Compound, System, Theory, "Shortest Cl–W distance between the molecule and the surface (Cl in the molecule, W in the surface) [Å]", Shortest distance from the molecule's Hf to an inhibitor's O [Å], Hf height of the precursor above the pristine layer's top heavy atom [Å], net molecular charge in the adsorbed state (Bader partitioning) [e]
clean (110) surface of tungsten, "HfCl4 adsorbed on a full inhibitor layer of butanoic acid (bound by nPrCOOH → C4H7O* + O* + ½ H2; 4.0 per nm²), 1.48 nm² cell", r²SCAN+rVV10, 2.62, 2.15, -2.3, -0.01